Computed values

r2SCAN meta-GGA gives GaTa₄Te₄Se₄ (F4̄3m, no. 216) (remark: doubtful: the average over energy may be far from the value at the Fermi level itself, and can even change the other way) a density of states within about 0.4 eV of the Fermi energy of 0.590 states/eV per atom.